First-principles data

triclinic C10H10AuN2S8 (space group P-1) | r2SCAN+rVV10 | average partial charge on nitrogen by Bader partitioning -1.25 e | average partial charge on hydrogen by Bader partitioning 0.04 e | average partial charge on gold by Bader partitioning 0.41 e | average partial charge on carbon by Bader partitioning 0.04 e | average partial charge on sulfur by Bader partitioning 0.15 e